Simulation summary

With transition-state theory on rev-vdW-DF2//r2SCAN+rVV10, we obtain for bis(acetylacetonato)dicarbonylruthenium adsorbed on a full inhibitor layer of acetylacetone (enol) (bound by Hacac → C5H7O2* + ½ H2; 2.5 per nm²) on clean Ru(0001) (1.57 nm² surface unit cell) (remark: not checked against measurements; the adsorbed precursor has a lower state, perhaps behind a barrier; the inhibitors move aside, over an unknown barrier; with estimated vibrations) a log10 of the rate constant of molecular desorption in s⁻¹ (150 °C) of 11.3.
With HSE06-D3(BJ)//r2SCAN+rVV10, we obtain for MoCl5 adsorbed on a full inhibitor layer of butanethiol (bound by BuSH + OH* → C4H9S* + H2O; 3.3 per nm²), less one molecule per cell, on amorphous HfO₂ surface bearing 6.7 OH groups per nm² (1.19 nm² surface unit cell) (remark: not checked against measurements; includes a rearrangement of the surface; one patch of a glass that a learned potential made) a molecular adsorption energy (negative if bound) of -1.84 eV.
Calculations on the reaction HfCl4 → HfCl3* + Cl* at a full inhibitor layer of 1-hexene (bound by BuCHCH2 → C6H11* + ½ H2; 2.7 per nm²) on clean Cu(111) (1.48 nm² surface unit cell) with r2SCAN+rVV10 (remark: not checked against measurements; the inhibitors move aside, over an unknown barrier) yield a reaction energy (from the separated reactants to the adsorbed products) of -1.07 eV.
Calculations on the reaction Hf(MeCp)2Me(OMe) → HfC13H17O(Cl)* + CH3* (in which the surface's Si-Cl bond parts, with what it took from the surface in brackets; Hf(MeCp)2Me(OMe) = methoxo(methyl)bis(methylcyclopentadienyl)hafnium) on Si(100) (2×1) reconstructed surface with every dimer atom capped by one Cl (1.18 nm² surface unit cell) with rev-vdW-DF2//r2SCAN+rVV10 (remark: r2SCAN+rVV10 missed its lab check on barriers) yield an activation barrier (from the adsorbed state) of 1.66 eV and a transition-state energy (relative to the separated reactants) of 1.09 eV.
Calculations on the reaction O-H* + MoO2Cl2 → O-MoO2Cl* + HCl at a full inhibitor layer of ethanol (bound by EtOH + OH* → C2H5O* + H2O; 3.4 per nm²), less one molecule per cell, on a-MoO₃ surface (4.1 OH nm⁻²) representing the native oxide of molybdenum (at a gas pressure of 10 Pa, in a 1.46 nm² simulation cell) with transition-state theory on r2SCAN+rVV10 (remark: not checked against measurements; from a constrained structure, not a true saddle; one patch of a glass that a learned potential made; with estimated vibrations) yield a log10 of the prefactor of the reaction from the adsorbed state in s⁻¹ (400 °C) of 13.2 and a log10 of the rate constant of the reaction from the adsorbed state in s⁻¹ (400 °C) of 7.3.
Calculations on the reaction Mo(NtBu)2(NMe2)2 → Mo(NtBu)2(NMe2)* + NMe2* (Mo(NtBu)2(NMe2)2 = bis(tert-butylimido)bis(dimethylamido)molybdenum) at a full inhibitor layer of butanethiol (bound by BuSH → C4H9S* + ½ H2; 6.1 per nm²), less one molecule per cell, on clean W(110) (at a gas pressure of 10 Pa, in a 1.48 nm² simulation cell) with transition-state theory on r2SCAN+rVV10 (remark: not checked against measurements; a surface atom is drawn up, over an unknown barrier; from a constrained structure, not a true saddle; the final products' energy is unknown; the reference layer relaxed to a lower form; with estimated vibrations) yield a log10 of the net rate per site in s⁻¹, ignoring competing reactions (150 °C) of -74.4, a log10 of the net rate per site in s⁻¹, ignoring competing reactions (250 °C) of -61.5 and a log10 of the net rate per site in s⁻¹, ignoring competing reactions (350 °C) of -52.6.
Calculations on the reaction MoCl5 → MoCl4* + Cl* at a full inhibitor layer of pyridine (bound by pyridine → C5H4N* + ½ H2; 5.2 per nm²) on bare cubic TaN(100), distorted (1.54 nm² surface unit cell) with r2SCAN+rVV10 (remark: not checked against measurements; from a constrained structure, not a true saddle; its electronic state is in doubt; the ideal slab's distortion is peculiar to this cell; the reference layer relaxed to a lower form) yield a transition-state energy (relative to the separated reactants) of -1.34 eV and a shift of the transition-state energy by the inhibitor (inhibited less uninhibited surface, each at its best site) of 6.05 eV.
With optB88-vdW//r2SCAN+rVV10, we obtain for the reaction Ru(EtCp)* + H2 → RuH* + EtCpH on amorphous Si3N4 with 4.3 NH2 and 4.3 NH per nm², carrying the product of N-H* + Ru(EtCp)(NC4H4) → N-Ru(EtCp)* + pyrrole (1.16 nm² cell) (remark: not checked against measurements; a lower path may exist; its edge-sharing tetrahedra may be unusually reactive; one patch of a glass that a learned potential made; the precursor's own reaction is doubtful; the saddle covers only part of the step; the slab has a lower form) an activation barrier (from the adsorbed state) of 0.89 eV and a transition-state energy (relative to the separated reactants) of 0.76 eV.
Calculations on the reaction C5H14NSi* → CH3* + C4H11NSi* at a full inhibitor layer of (dimethylamino)trimethylsilane (bound by SiMe3(NMe2) → SiC5H14N* + H*; 2.7 per nm²) on bare CoSi₂(111) with the surface stacking sequence Si/Co/Si (1.10 nm² surface unit cell) with transition-state theory on r2SCAN+rVV10 (remark: this method missed its lab check on layers' densities and losses; with estimated vibrations) yield a Arrhenius activation energy of the forward reaction (250 °C) of 2.47 eV, a log10 of the prefactor of the forward reaction in s⁻¹ (250 °C) of 12.9 and a log10 of the rate constant of the forward reaction in s⁻¹ (250 °C) of -10.9.
Calculations on the reaction O-[C3H9Si]* + Cu(hfac)2 → O-Cu(hfac)* + [C3H9Si]hfac (Cu(hfac)2 = bis(hexafluoroacetylacetonato)copper) at a full inhibitor layer of (dimethylamino)trimethylsilane (bound by SiMe3(NMe2) + H* → SiC3H9* + C2H7N; 2.8 per nm²) on amorphous SiO₂ surface bearing 4.1 OH groups per nm² (1.45 nm² surface unit cell) with r2SCAN+rVV10 (remark: one patch of a glass that a learned potential made; the slab has a lower form) yield a reacting Si-O distance at the transition state (shorter of two) of 2.15 Å, a reacting Si-O distance at the transition state (longer of two) of 2.19 Å, a reacting Cu-O distance at the transition state (shortest of 3) of 1.97 Å and a reacting Cu-O distance at the transition state (longest of 3) of 2.30 Å.
Calculations on the reaction AlCl3 → AlCl* + Cl* + Cl* at a full inhibitor layer of butanethiol (bound by BuSH → C4H9S* + ½ H2; 5.9 per nm²) on clean Mo(110) (at a gas pressure of 10 Pa, in a 1.54 nm² simulation cell) with transition-state theory on optB88-vdW//r2SCAN+rVV10 (remark: not checked against measurements; from a constrained structure, not a true saddle; the inhibitors move aside, over an unknown barrier; the top may be a constrained point on the way into the layer; with estimated vibrations) yield a Arrhenius activation energy of the reaction from the adsorbed state (250 °C) of 2.45 eV, a log10 of the rate constant of the reaction from the adsorbed state in s⁻¹ (250 °C) of -10.9, a log10 of the reverse rate constant in s⁻¹ (250 °C) of 0.0 and a log10 of the forward rate per site in s⁻¹, ignoring the reverse reaction (250 °C) of -18.5.
With optB88-vdW//r2SCAN+rVV10, we obtain for Mo(CO)6 adsorbed on a full inhibitor layer of 1-hexyne (bound by BuCCH → C6H9* + ½ H2; 5.6 per nm²), less one molecule per cell, on pristine TiN(100) (1.78 nm² surface unit cell) (remark: not checked against measurements) a molecular adsorption energy (negative if bound) of -0.79 eV.